First-principles data

Calculations on an O atom (bonded to 2 Hf at 2.12 to 2.20 Å and 2 Zr at 2.15 to 2.21 Å; 2.4 Å from the defect's centre; 5.2 Å into the orthorhombic Hf0.5Zr0.5O2 from the interface) at an O vacancy (charge -2; 5.9 Å into the orthorhombic Hf0.5Zr0.5O2 from the interface) in a stack of Hf₀.₅Zr₀.₅O₂ (orthorhombic, (100) orientation) on SiO₂ (amorphous) with r²SCAN ΔSCF on HSE06 geometries (remark: atoms' shifts narrowly missed their lab check; one small model of the interface; the alloy is an ordered stand-in) yield a core-level O 1s binding-energy shift (relative to the same atom without the defect) of -0.24 eV.

Calculations on an O atom (bonded to H and C, and to Si of the surface) of intact adsorbed iPrOH on bare Si0.5Ge0.5(100), with buckled dimers (p(2×2)) (coverage 0.82 per nm²) with r²SCAN ΔSCF on r²SCAN+rVV10 geometries (remark: not checked against measurements; one random arrangement of the alloy) yield a core-level O 1s binding-energy shift (relative to O bonded to H and C in gaseous iPrOH) of 0.84 eV, an initial-state part of the O 1s shift (relative to O bonded to H and C in gaseous iPrOH) of 3.64 eV and a final-state (screening) part of the O 1s shift (relative to O bonded to H and C in gaseous iPrOH) of -2.80 eV.

Calculations on a hydroxyl's O at interstitial H (charge +1) in amorphous gallium zinc oxide with an atomic Ga:Zn ratio of 1:2 with HSE06 ΔSCF on r²SCAN geometries (remark: a learned potential made the glass; without the cell's charged background, about 0.2 eV higher per unit of positive charge; most sites include a lasting rearrangement of the glass) yield a core-level O 1s binding-energy shift (relative to its element's mean in the defect-free film, mean over 27 sites) of 1.35 eV, a core-level O 1s binding-energy shift (relative to its element's mean in the defect-free film, lowest of 27 sites) of 0.56 eV, a core-level O 1s binding-energy shift (relative to its element's mean in the defect-free film, highest of 27 sites) of 2.43 eV, a core-level O 1s binding-energy shift (relative to its element's mean in the defect-free film, mean over the 7 sites where it's bonded to 1 Ga and 1 Zn) of 1.23 eV, a core-level O 1s binding-energy shift (relative to its element's mean in the defect-free film, mean over the 6 sites where it's bonded to 1 Ga and 2 Zn) of 1.59 eV and a core-level O 1s binding-energy shift (relative to its element's mean in the defect-free film, mean over the 3 sites where it's bonded to 2 Zn) of 0.66 eV.

Calculations on an O atom (bonded to 3 Al at 1.77 to 1.80 Å; 2.2 Å from the defect's centre; 2.7 Å into the amorphous Al2O3 from the interface) at an O vacancy (charge +2; 1.7 Å into the amorphous Al2O3 from the interface) in a stack of Al₂O₃-covered, cation-terminated In₀.₅Ga₀.₅As(001) with HSE06 ΔSCF (remark: atoms' shifts narrowly missed their lab check; one small model of the interface; the alloy is an ordered stand-in) yield a core-level O 1s binding-energy shift (relative to the mean line inside the amorphous Al2O3 without the defect) of 1.34 eV.

Calculations on an O atom (bonded to 1 Ga at 1.84 Å, 1 Zn at 1.99 Å and 1 In at 2.15 Å; 2.0 Å from the defect's centre; 1.9 Å into the amorphous InGaZn4O7 from the interface) at a Zn vacancy with added H (charge -1; 1.4 Å into the amorphous InGaZn4O7 from the interface) in a stack of amorphous HfO₂ on an amorphous InGaZn₄O₇ substrate with HSE06 ΔSCF (remark: atoms' shifts narrowly missed their lab check; one small model of the interface; includes a wider rearrangement of the stack; the passivant doesn't stay bonded at the defect) yield a core-level O 1s binding-energy shift (relative to the same atom without the defect) of 0.22 eV.

Calculations on an O atom (neighbours Ga at 2.04 Å (which has 5 O), In at 2.15 Å (6 O), In at 2.18 Å (6 O), In at 2.22 Å (6 O)) in amorphous indium gallium oxide with an atomic In:Ga ratio of 3:1 (quenched structure 5, no defects) with HSE06 ΔSCF on r²SCAN geometries (remark: not checked against measurements; a learned potential made the glass) yield a core-level O 1s binding-energy shift (relative to its element's mean in the defect-free film) of 0.24 eV.

With r²SCAN ΔSCF, we obtain for an O atom (of a hydroxyl; neighbours In at 2.14 Å (which has 5 O), In at 2.30 Å (5 O), In at 2.34 Å (5 O); H at 0.991 Å; 0.99 Å from the defect) at an O vacancy holding two H (charge +2; as one H on metal and a hydroxyl; the missing O was bonded to 4 In; nearest metals In at 2.1 Å, In at 2.3 Å, In at 2.5 Å, In at 2.6 Å and Ga at 3.3 Å) in a-In–Ga–Zn–O with cation ratio In:Ga:Zn = 4:1:1 (remark: a learned potential made the glass; without the cell's charged background, about 0.2 eV higher per unit of positive charge) a core-level O 1s binding-energy shift (relative to its element's mean in the defect-free film) of 1.75 eV.

Calculations on an O atom (neighbours Zn at 1.91 Å (which has 4 O), In at 2.00 Å (4 O), In at 2.02 Å (5 O)) in a-In–Ga–Zn–O with cation ratio In:Ga:Zn = 5:1:3 (quenched structure 5, no defects) with LAK ΔSCF on r²SCAN geometries (remark: not checked against measurements; a learned potential made the glass) yield a core-level O 1s binding-energy shift (relative to its element's mean in the defect-free film) of -0.25 eV.